DFT results

At the r2SCAN meta-GGA level, Ca12Ni6Ga in Im-3, #204 shows a Bader volume averaged over Ca sites of 18.2 Å3, a Bader volume averaged over Ni sites of 34.5 Å3 and a Bader volume averaged over Ga sites of 61.5 Å3.
According to r2SCAN+rVV10, PbIn2GaBr5 in Cmc21, #36 has an EFG tensor eigenvalue Vzz for Pb of 3.39 ×10²¹ V/m², an asymmetry parameter of the electric field gradient at Pb of 0.13, an EFG tensor eigenvalue Vzz for Ga of -2.06 ×10²¹ V/m², an asymmetry parameter of the electric field gradient at Ga of 0.49, an abs(CQ) for Ga of 8.51 MHz and a highest pure quadrupole resonance frequency of gallium of 4.42 MHz.
According to r2SCAN meta-GGA, Sc6Cu5Al in Cmmm, #65 has an orbital-resolved DOS at EF for Sc 3d (eV⁻¹ per Sc atom) of 0.81, an orbital-resolved DOS at EF for Cu 3d (eV⁻¹ per Cu atom) of 0.11 and an orbital-resolved DOS at EF for Al 3p (eV⁻¹ per Al atom) of 0.49.
According to r2SCAN+rVV10 shifted to the HSE06 gap, C7H8N2O4S in P-1, #2 has a lowest photon energy with direct absorption coefficient α_dir ≥ 1 μm⁻¹ of 3.19 eV, a theoretical onset–gap separation (E_onset − E_gap) of 0.06 eV, a lowest photon energy with direct absorption coefficient α_dir ≥ 10 μm⁻¹ of 3.19 eV, a direct optical absorption coefficient α at λ = 589 nm of 0.00 per μm and a η_max of an ideal 0.5 μm thick solar cell (direct transitions only) of 2.5 %.
According to r2SCAN meta-GGA, MgNiSn3 in Cmmm has a ratio of absorption cross-section to particle volume for a small sphere suspended in water at wavelengths of 400 to 700 nm of 13 μm²/μm³ and a ratio of absorption cross-section to particle volume for a small sphere suspended in water at wavelengths of 700 to 1350 nm of 4.8 μm²/μm³.
According to r2SCAN meta-GGA, MgNi7Sb2 in I4/mmm, #139 has a real part of the dielectric function at 633 nm of -12 and an imaginary dielectric function ε2(633 nm) of 18.
At the r2SCAN meta-GGA level, BaSn4 in Cmcm, #63 shows an interband contribution to ε2 at 0.5 eV of 123, an interband contribution to ε2 at 0.75 eV of 67, an interband contribution to ε2 at 1 eV of 56, an interband contribution to ε2 at 1.25 eV of 40, an interband contribution to ε2 at 1.5 eV of 32 and an interband contribution to ε2 at 2 eV of 18.
At the r2SCAN meta-GGA level, ScNi3Zn2 in P6/mmm shows a Bader volume averaged over Sc sites of 11.8 Å3, a Bader volume averaged over Ni sites of 14.5 Å3 and a Bader volume averaged over Zn sites of 13.1 Å3.